KGeH3 (P21/m) by DD-RSH-CAM -> computed band gap 4.20 eV
PdNi4, film with its surfaces parallel to the (100) planes, about 7 Å thick ({211} on the underlying cubic axes), with Pt for the outermost Ni by PBEsol+SOC -> N(E) within ~0.2 eV of EF 1.722 states/eV per atom, maximum atom-resolved spin moment 0.747 μB, highest atom-resolved orbital moment mL in absolute value 0.110 μB
CrPd2Au (P4/mmm), W substituting for Cr, 1 in 8 by mBEEF -> N(E) within ~0.4 eV of EF 0.689 states/eV per atom, near-EF spin polarization 66.17 %, M_tot per cell 26.69 μB, maximum atom-resolved spin moment 3.766 μB
cubic MgAuIn (110) (F-43m), 4.5 Å film by LDA (remark: doubtful: it includes the strain energy of another functional's geometry) -> surface energy σ 1.05 J m-2
monoclinic RbAg3Te2 (110) (C2/m), 13.0 Å film by HISS+SOC -> computed minimum direct band gap 1.602 eV
rhombohedral Na2CdSnCl6 (R3), Cd_Na (q = 0) defect (site 2 of 2), 30-atom cell by DD-RSH-CAM -> computed largest gap near EF 2.218 eV, computed E_LUMO − E_HOMO 2.193 eV, M_tot per cell 1 μB, maximum atom-resolved spin moment 0.386 μB
orthorhombic HfGeSi2O8 (Immm), V_O (q = 0) defect (next to 1 Ge, 1 Hf and 1 Si), 36-atom cell, from the pure elements by r2SCAN -> defect formation enthalpy ΔHf 4.62 eV
tetragonal tetraberyllium boride (100) (P4/nmm), 10.0 Å film by BEEF-vdW -> N(E) within ~0.2 eV of EF 0.122 states/eV per atom
monoclinic Sb4Te2Se (C2/m), V_Sb (q = 0) defect (site 4 of 4), 42-atom cell, from the pure elements by HSE06+D3(BJ) (remark: doubtful: it includes the strain energy of another functional's geometry) -> defect formation enthalpy ΔHf 2.21 eV
monoclinic LaRh3 (C2/m), Ir_Rh defect (site 3 of 3), 1 in 27 by rev-vdW-DF2 -> N(E) within ~0.4 eV of EF 1.004 states/eV per atom
monoclinic CrTe2I (C2/m), I_Te (q = 0) defect (next to 1 Cr and 2 Te), 24-atom cell by r2SCAN+rVV10 (remark: doubtful: the moment doesn't fit the electron count, so bands are partly filled on this k-mesh) -> computed largest gap near EF 0.243 eV, computed E_LUMO − E_HOMO 0.000 eV
monoclinic RbNa4I5 (C2/m) by r2SCAN -> lattice parameter a 15.61 Å, unit cell dimension b 4.674 Å, lattice constant c 11.66 Å